DFT results

r2SCAN predicts that an O atom (bonded to 1 In, 1 Ga and 2 Zn; 2.48 Å from the defect) at interstitial H (charge -1; as H on metal; nearest metals Zn at 1.7 Å, In at 1.8 Å, Zn at 2.8 Å, In at 2.8 Å and Ga at 2.9 Å) in InGaZnO$_{4}$ with an amorphous structure (remark: not checked against measurements; a learned potential made the glass; usually not the lowest form at this charge; without the cell's charged background, about 0.2 eV higher per unit of positive charge; with the core hole its sign may differ) has an initial-state O 1s core-level binding energy shift relative to the O average in the defect-free film of -0.01 eV and an O 1s BE shift (initial state only, same atom, defective minus pristine) of -0.23 eV.